Computed values

compound & symmetry & method & bulk modulus [GPa] \\
\hline
tetragonal Mg$_3$BeN$_2$O & P4/mmm, No. 123 & CHGNet 0.3.0 (machine-learned potential) & 118 \\
cubic Sr$_3$SnSe & Pm$\bar{3}$m, No. 221 & r2SCAN & 31 \\
trigonal SnB$_2$O$_3$F$_2$ & P31m, No. 157 & SevenNet-0 (machine-learned potential) & 49 \\
cubic TiAg & Pm$\bar{3}$m, No. 221 & PBEsol & 126 \\
monoclinic Nb$_2$CoSb & P2$_1$/m, No. 11 & r2SCAN & 148 \\
monoclinic Au$_8$Ag$_3$ & C2/m, No. 12 & EAM (force field) & 154 \\
MgPt4Ag & F-43m & PBEsol & 186 \\
tetragonal ordered Nb$_{0.75}$Ta$_{0.25}$Co & P4/mmm, No. 123 & r2SCAN & 203 \\